Calculated properties

Within DFT (r2SCAN), GaInNAs in Pmc21 is found to have a formation energy of -0.26 eV atom⁻¹.